| Crystal | Space group | measured | Theory | Formation energy per atom [eV/atom] |
|---|---|---|---|---|
| YMnCo4 | F-43m, cubic | - | SevenNet-0 (machine-learned potential) | -0.06 |
| WRuNi2 | I4/mmm | - | r2SCAN meta-GGA | 0.01 |
| Mg2TeF2 | I4/mmm, tetragonal | - | PET-MAD-S 1.6 (machine-learned potential) | -2.44 |
| Sc2HfPt2 | P-3m1, trigonal | - | r2SCAN meta-GGA | -1.06 |
| SrSb2Sc2O7 | R32 | - | r2SCAN meta-GGA | -2.61 |
| Y2Ag2Te3Se | Cm, monoclinic | - | DFT (PBEsol) | -0.99 |
| Lu2MnNi3Ge4 | C222, orthorhombic | - | DFT (PBEsol) | -0.62 |
| A15 Ta3Si | - | Ta3Si (P42/n): formation enthalpy = -154 kJ/mol (298 K) | DFT (PBEsol) | -0.31 |